First-principles data

compound & space group & system & theory & remark & result \\
\hline
(2×1) Si(001) with H termination everywhere else & - & band of the bend of GeH bonded to three Si (2 modes per cell) at the reacting site after the step H2O(g) → OH* + H* (at the two atoms of one dimer (bare Si and bare Ge)), 2.4 nm² surface cell & DFT (PBEsol) & not checked against measurements; the product may have lower forms & infrared intensity (per cell, field normal to the surface) 0.5 km/mol \\
Ta$_2$O$_5$ (amorphous) & - & reaction Ta-O + HCl → Ta-Cl + H-O of one molecule with one Ta-O bond, breaking one 2.01 Å bond, chosen for its low saddle-point energy, between an attacked Ta with 5 O ligands and a leaving O linking 3 Ta at 100° and 141° to the bond & r2SCAN on r2SCAN+rVV10 geometries & the same calculation in r2SCAN+rVV10 missed its lab check on reaction energies; a learned potential made the glass; the search is unsure in glasses with a metal; the attacked bond doesn't fully break & reaction energy (from the free gas and the empty glass, negative if favourable) 0.47 eV \\
reaction Ti(N(CH3)2)* + H* → Ti* + HN(CH3)2* on Si/Ti-terminated Ti5Si3(0001) & - & - & rev-vdW-DF2 & the program warned about an electronic state; the saddle is only one stage's, and another may be higher; DFT didn't follow the whole path & Ti-N distance in the transition state (breaking bond) 2.20 Å; N-H distance in the transition state (forming bond) 1.32 Å; magnitude of the transition state's imaginary frequency (rigid slab) 1158 cm-1; zero-point correction to the forward barrier 0.00 eV \\
monoclinic HfO$_2$ & - & lutetium-lutetium pair (LuHf–LuHf), charge -1, spin 1/2, about C1 symmetry, nucleus: Lu with 7 O at 2.16 to 2.29 Å, part of the defect, 2.23 Å from the atom with the most spin & hybrid DFT (HSE06) & this charge is never the stable one; the isotropic part lacks core polarization & principal ¹⁷⁵Lu hyperfine value (smallest in size) -32.1 MHz; principal ¹⁷⁵Lu hyperfine value (middle in size) -34.2 MHz; principal ¹⁷⁵Lu hyperfine value (largest in size) -36.5 MHz \\
the aqueous oxidation of the Si-Ge bond of Si(GeH3)(OH)2-GeH3 (a cluster model of SiGe) by H2O2 & - & no further explicit waters, etchant at 1 mol/L, one-step oxidation & ωB97M-V/SMD//B3LYP-D4 & this method missed its lab check; ωB97M-V's barriers for Ge and SiGe are far above those from measured etch rates & gas-phase electronic part of the Gibbs energy barrier at 25 °C 86.4 kJ/mol; continuum solvation part of the Gibbs energy barrier at 25 °C 2.9 kJ/mol; zero-point part of the Gibbs energy barrier at 25 °C 1.5 kJ/mol; thermal enthalpy part of the Gibbs energy barrier at 25 °C -0.2 kJ/mol; entropic (-TΔS) part of the Gibbs energy barrier at 25 °C 42.3 kJ/mol \\
amorphous SiO$_2$ surface carrying 4.1 × 10¹⁴ OH/cm² & - & band of the O-H stretch of hydrogen-bonded OH bonded to Si (the higher in wavenumber of 2 such; one mode per cell) at the reacting site before the step O-H* + SiMe3(OMe) → O-SiMe2(OMe)* + CH4, 1.5 nm² surface cell & rev-vdW-DF2 & one small patch, and a learned potential made the glass & mean length of the stretching bonds 0.985 Å \\
ordered Ga$_{0.75}$Al$_{0.25}$P & P$\bar{4}$3m & bromine-for-phosphorus substitution (BrP), chemically ordered alloy & DD-RSH-CAM & this charge state isn't settled & distance from the Br atom to its nearest neighbour, Al (charge +2) 2.57 Å; displacement of the Br atom from the lattice site (charge +2) 0.02 Å; distance from the Br atom to its nearest neighbour, Al (charge +1) 2.52 Å; displacement of the Br atom from the lattice site (charge +1) 0.03 Å; distance from the Br atom to its nearest neighbour, Al (charge 0) 2.46 Å; displacement of the Br atom from the lattice site (charge 0) 0.02 Å \\
transition state 2 of the aqueous-phase AlF$_2$(H$_2$O)-NHAl(OH)$_2$(H$_2$O) + HCl reaction (Al–N scission, cluster model of AlN) & - & 3 further explicit waters, etchant at 1 mol/L, its parts already together, a path on which the metal first binds the new group; at this point: Al-N breaks & B3LYP-D4/C-PCM & - & Al-N distance (bond to the leaving group) 2.978 Å; magnitude of the imaginary frequency 93 cm-1 \\
gas-phase ligand exchange NbH3Cp2 + Zn(C2H5)2 → NbH2(C2H5)Cp2 + ZnH(C2H5) & - & - & ωB97M-V//ωB97X-D3(BJ) & - & Eckart tunneling factor at the highest transition state (100 °C) 1.1; Eckart tunneling factor at the highest transition state (200 °C) 1; Eckart tunneling factor at the highest transition state (300 °C) 1; Eckart tunneling factor at the highest transition state (400 °C) 1 \\
tetragonal GeO$_2$ & - & cobalt-for-germanium substitution (CoGe), charge -2, spin 3/2, about D2h symmetry, nucleus: Ge with 6 O at 1.81 to 1.96 Å, 3.4 Å from the atom with the most spin, mean of 4 alike & hybrid DFT (HSE06) & the isotropic part lacks core polarization & principal ⁷³Ge hyperfine value (smallest in size) -0.80 MHz; principal ⁷³Ge hyperfine value (middle in size) -0.89 MHz; principal ⁷³Ge hyperfine value (largest in size) -1.07 MHz \\
the gas-phase oxygen transfer RuH2(PF3)3 + N2O → RuH2(O)(PF3)3 + N2 & - & - & ωB97M-V//ωB97X-D3(BJ) & this method missed its lab check on activation energies; a far lower saddle may exist & activation enthalpy at 298 K (from separated reactants, singlet path) 115.6 kJ/mol \\
O vacancy with added H near the interface of nitrided SiO2 on the polar faces of 4H-SiC & - & depth 0.6 Å in the nitrided amorphous SiO$_2$ from interface 2 with the C-face (000$\bar{1}$) 4H-SiC & DFT (r2SCAN) & one site in one model; shallow levels aren't counted; the passivant doesn't stay bonded at the defect; its depth differs with its charge & stable charge with the Fermi level at the VBM of 4H-SiC 1 e; stable charge with the Fermi level at the CBM of 4H-SiC -1 e \\